First-principles data

Within r²SCAN+U, BaCrTeO$_{6}$ [No. 5] (remark: without scattering by spins) is found to have a lattice thermal conductivity along a at 300 K by the Boltzmann equation in r2SCAN+U of 4.10 W/(m K), a lattice thermal conductivity along b at 300 K by the Boltzmann equation in r2SCAN+U of 4.03 W/(m K), a lattice thermal conductivity along c at 300 K by the Boltzmann equation in r2SCAN+U of 2.30 W/(m K), a lattice thermal conductivity in its best direction at 300 K by the Boltzmann equation in r2SCAN+U of 4.11 W/(m K) and a mean lattice thermal conductivity with one isotope of each element at 300 K by the Boltzmann equation in r2SCAN+U of 3.49 W/(m K).
Within r²SCAN, Reuss's bound at 300 K, defect chalcopyrite manganese gallium sulfide is found to have a Reuss bulk modulus at 300 K by r2SCAN of 43.3 GPa.
the (31-1) Sc$_{3}$Te$_{2}$Se$_{2}$ surface [No. 12] was studied in r²SCAN+rVV10, where its work function equals 4.02 eV.
Within DFT-r2SCAN, the (10-11) Ca$_{2}$Au$_{7}$Al$_{3}$ surface [No. 187] is found to have a surface energy of 0.85 J/m2.